Calculated properties

According to HSE06-D3(BJ)//r2SCAN+rVV10, the reaction Si-H* + MoO2(acac)2 → Si-MoO2(acac)* + Hacac (MoO2(acac)2 = bis(acetylacetonato)dioxomolybdenum) on Si(100)-(2×1):H with one H per dimer atom (2.36 nm² cell) (remark: r2SCAN+rVV10 missed its lab check on barriers) has an activation barrier (from the adsorbed state) of 2.17 eV and a transition-state energy (relative to the separated reactants) of 1.15 eV.
At the rev-vdW-DF2//r2SCAN+rVV10 level, the reaction N-H* + MoF6 → N-MoF5* + HF on TiN(111) capped with a complete NH layer in place of the next N layer (0.93 nm² cell) (remark: r2SCAN+rVV10 missed its lab check on barriers; crowded by its periodic images; the adsorbed molecule is an ion) shows an activation barrier (from the adsorbed state) of 1.75 eV.
At the RPBE//r2SCAN+rVV10 level, the reaction Ru(acac)3 → C15H20O6Ru* + H* (by C-H scission; Ru(acac)3 = tris(acetylacetonato)ruthenium) on bare Pt(111) (1.67 nm² cell) (remark: r2SCAN+rVV10 missed its lab check on barriers; its electronic state is in doubt; the adsorbed molecule has a nearly broken bond) shows an activation barrier (from the adsorbed state) of 0.91 eV.
According to RPBE//r2SCAN+rVV10, the reaction Ru(acac)2(CO)2 → C12H13O6Ru* + H* (by C-H scission; Ru(acac)2(CO)2 = bis(acetylacetonato)dicarbonylruthenium) on bare Mo(110) (1.54 nm² cell) (remark: r2SCAN+rVV10 missed its lab check on barriers; a lower path may exist; the adsorbed molecule has a nearly broken bond) has an activation barrier (from the adsorbed state) of 0.72 eV.
At the optB88-vdW//r2SCAN+rVV10 level, the reaction Ru(C6H6)* + H2 → Ru(H2)* + C6H6 (with the co-reactant's H-H bond parted) on hydroxylated monoclinic ZrO2(-111), with 4.5 bridging OH per nm², carrying the product of Ru(C6H6)(chd) → Ru(C6H6)* + chd (1.33 nm² cell) (remark: not checked against measurements; a lower path may exist) shows an activation barrier (from the adsorbed state) of 0.73 eV and a transition-state energy (relative to the separated reactants) of 0.56 eV.
According to optB88-vdW//r2SCAN+rVV10, the reaction Ge-H* + MoOCl4 → Ge-Cl* + MoHOCl3 on Si<sub>0.5</sub>Ge<sub>0.5</sub>(100) with OH on each dimer's Si and H on its Ge, on alternate sides of the row (1.22 nm² cell) (remark: r2SCAN+rVV10 missed its lab check on barriers; an electron probably moves on adsorption; one random arrangement of the alloy) has an activation barrier (from the adsorbed state) of 1.02 eV.
At the RPBE//r2SCAN+rVV10 level, the reaction C6H5S* + H2O → PhSH + OH* at a full inhibitor layer of benzenethiol (bound by PhSH → C6H5S* + ½ H2; 1.9 per nm²) on bare Ru(0001) slab (1.57 nm² cell) (remark: r2SCAN+rVV10 missed its lab check on layers' densities and losses) shows an activation barrier (from the adsorbed state) of 1.34 eV, a transition-state energy (relative to the separated reactants) of 1.31 eV, a reaction energy (from the separated reactants to the adsorbed products) of 1.32 eV, a reaction energy (from the separated reactants to the separated products) of 1.79 eV, a reaction energy (from the separated reactants to the separated products, with the surface annealed) of 1.62 eV and a desorption energy of the gaseous product of 0.47 eV.
At the optB88-vdW//r2SCAN+rVV10 level, the reaction CoCp2 → Co(C5H5)* + C5H5* (CoCp2 = bis(cyclopentadienyl)cobalt) on amorphous HfO2 with 6.7 OH per nm² (1.19 nm² cell) (remark: r2SCAN+rVV10 missed its lab check on barriers; a lower path may exist; a spin crossing wasn't calculated; a structure isn't fully relaxed; its electronic state is in doubt; one patch of a glass that a learned potential made; the path was followed in a higher electronic state; the saddle covers only part of the step) shows an activation barrier (from the adsorbed state) of 1.97 eV and a transition-state energy (relative to the separated reactants) of 0.81 eV.
According to ωB97M-V//r2SCAN+rVV10, the reaction C3H9Si* + HNMe2 → C5H15NSi + H* (HNMe2 = dimethylamine) at a full inhibitor layer of (dimethylamino)trimethylsilane (bound by SiMe3(NMe2) + H* → SiC3H9* + C2H7N; 0.7 per nm²) on methylated amorphous SiO2 (a model of SiOCH), with 2.8 Si-CH3 and 1.4 OH per nm² (1.45 nm² cell) (remark: r2SCAN+rVV10 missed its lab check on layers' densities and losses; a higher saddle may lie on the way; one patch of a glass that a learned potential made; the slab may have a lower form) has an activation barrier (from the adsorbed state) of 1.08 eV and a transition-state energy (relative to the separated reactants) of 0.71 eV.
At the HSE06-D3(BJ)//r2SCAN+rVV10 level, the reaction O-H* + Mo(cht)(CO)3 → O-Mo(CO)3(cht·H)* (Mo(cht)(CO)3 = tricarbonyl(cycloheptatriene)molybdenum) on wurtzite CoO(0001) with 5.7 bridging OH per nm² (a model of cobalt's native oxide) (1.40 nm² cell) (remark: r2SCAN+rVV10 missed its lab check on barriers; includes a rearrangement of the surface; the adsorbed molecule has a nearly broken bond) shows an activation barrier (from the adsorbed state) of 1.47 eV.
At the HSE06-D3(BJ)//r2SCAN+rVV10 level, the reaction N-H* + Ru(PhEt)(Et-chd) → N-Ru(PhEt)(Et-chd·H)* (Ru(PhEt)(Et-chd) = (1-ethyl-1,4-cyclohexadiene)(ethylbenzene)ruthenium) on a-Si<sub>3</sub>N<sub>4</sub> with 4.3 F/nm² and 4.3 NH/nm² (1.16 nm² cell) (remark: r2SCAN+rVV10 missed its lab check on barriers; a lower path may exist; crowded by its periodic images; its edge-sharing tetrahedra may be unusually reactive; one patch of a glass that a learned potential made; the saddle may be that of another motion; the slab has a lower form) shows an activation barrier (from the adsorbed state) of 1.75 eV.
At the optB88-vdW//r2SCAN+rVV10 level, the reaction Ru(chd)(CO)3 → C9H7O3Ru* + H* (by C-H scission, on the surface's metal atoms; Ru(chd)(CO)3 = tricarbonyl(1,3-cyclohexadiene)ruthenium) on distorted cubic TaN(100), bare (1.54 nm² cell) (remark: r2SCAN+rVV10 missed its lab check on barriers; a structure isn't fully relaxed; its electronic state is in doubt; other bonds change too; the ideal slab's distortion is peculiar to this cell) shows an activation barrier (from the adsorbed state) of 1.25 eV and a transition-state energy (relative to the separated reactants) of -1.65 eV.